Calculated properties

GGA-PBEsol predicts that ordered Hf₀.₅Zr₀.₅O₂ in Pban has an average volume per atom of 10.9 Å³ per atom.
PET-MAD-S 1.6 (machine-learned potential) gives AlGa₅NP₂As₃ in Cm an average volume per atom of 19.6 Å³ per atom.